α-cristobalite SiO2(101) with 4.9 single silanols per nm², reaction O-As(OEt)2* + Sb(SiMe3)3 → O-As(OEt)(Sb(SiMe3)2)* + SiMe3(OEt) (ligand swap with a co-reactant; following O-H* + As(OEt)3 → O-As(OEt)2* + EtOH; the grafted As is bonded to one O of the surface), 1.63 nm² cell
functional: r²SCAN+rVV10
TS distance between the As and Sb atoms that become bonded: 3.49 angstrom
TS distance between the Si and O atoms that become bonded: 1.92 angstrom
R(Sb-Si) in the transition-state geometry, bond broken: 3.15 angstrom
R(As-O) in the transition-state geometry, bond broken: 1.90 angstrom
lower bound on the magnitude of the imaginary frequency at the transition state: 62 cm^-1

vacuum-separated HfO2 (111) slab containing 5 cation planes and constructed from the non-centrosymmetric orthorhombic structure (space group Pca2_1), polar axis: c, adsorbate: O as peroxide, atoms added per face per cell: 4, cell area: 45 Å²
functional: r²SCAN+rVV10
remark: not checked against measurements; the relaxation didn't fully converge; unsure, as the film's gap is nearly or fully closed in r2SCAN+rVV10; without spin, though a triplet is lower in r2SCAN+rVV10
ΔE_vac (P+ surface minus P− surface): 0.59 eV